{"formula": "amorphous HfO2 with 6.7 OH per nm²", "case": "H2O adsorbed on a full inhibitor layer of benzenethiol (bound by PhSH + OH* → C6H5S* + H2O; 4.2 per nm²), 1.19 nm² cell", "xc": "r2SCAN+rVV10", "remark": "this method missed its lab check on layers' densities and losses; one patch of a glass that a learned potential made", "non-dissociative adsorption energy (negative if bound) [eV]": -1.12}
{"formula": "amorphous Al₂O₃ with 7.2 OH/nm²", "case": "tetrakis(dimethylamido)hafnium adsorbed on a full inhibitor layer of acetic acid (bound by AcOH + OH* → C2H3O2* + H2O; 5.4 per nm²), less one molecule per cell,, 1.11 nm² supercell", "xc": "HSE06-D3(BJ)//r2SCAN+rVV10", "remark": "not checked against measurements; one patch of a glass that a learned potential made; the reference layer relaxed to a lower form; the slab has a lower form", "non-dissociative adsorption energy (negative if bound) [eV]": -1.01}